Simulation summary

* tetragonal Pd10AgAu in P4/mmm, no. 123: PET-OMat-S (machine-learned potential) mixing enthalpy with respect to P4/mmm Pd5Au and P4/mmm Pd5Ag -3.860 meV atom⁻¹